formula, case, theory, Hirshfeld atomic charge of Te [e], Hirshfeld atomic charge of Cl [e], Hirshfeld group charge on the trimethylsiloxy ligand [e], Hirshfeld spin population on the Te atom, Hirshfeld spin population on the Cl atom, Hirshfeld spin population on the trimethylsiloxo ligand
gaseous TeCl(OSiMe3)⁻, "doublet, anion of: chloro(trimethylsiloxo)tellurium", ωB97X-D3(BJ), 0.03, -0.54, -0.49, 0.85, 0.06, 0.10